compound & symmetry & system & method & result & experiment \\
\hline
Ga5P3As2 & Cm & at 2 GPa & PBEsol & calculated lowest direct band-gap energy E_dir 1.373 eV & GaP0.6As0.4 (alloy, F-43m): smallest direct gap 2.16 eV (polycrystal, 1e+17 carriers per cm³, 300 K, electroreflectance) \\
CaLaIrCu & P3m1 & - & PBEsol & density of states within about 0.2 eV of the Fermi energy 0.535 states/eV per atom; mean Fermi speed 4.516 10⁵ m/s; G_Hill 26.12 GPa; aggregate Young's modulus Y (VRH) 69.89 GPa; C11 101.8 GPa; C12 54.98 GPa & - \\